DFT results

the reaction Mo((CH3)3CN)2(N(CH3)2)2* → Mo(CH3C(CH2)(CH3)N)((CH3)3CN)(N(CH3)2)2* + H* on Mo(110) precovered with 4.6 H per nm², 1.75 nm² cell by harmonic transition-state theory on RPBE//rev-vdW-DF2 (remark: may be too fast, as any rise to the separated fragments isn't counted) => log10 k$_f$(200 °C) in s⁻¹ 3.8, log10 k$_f$(300 °C) in s⁻¹ 5.4, log10 k$_f$(400 °C) in s⁻¹ 6.4, log10(reaction probability per collision from the gas) at 300 °C, site blocking by the layer ignored -15.6
splitting of RuH$_2$(PF$_3$)$_2$* into co-products RuH$_2$(PF$_3$)* and PF$_3$* on the (0001) face of ruthenium by harmonic transition-state theory on RPBE//rev-vdW-DF2 (remark: a ligand is bound by another atom than usual; an earlier saddle may be higher) => log10 k$_f$(200 °C) in s⁻¹ 9.0, log10 k$_f$(300 °C) in s⁻¹ 9.7, log10 k$_f$(400 °C) in s⁻¹ 10.2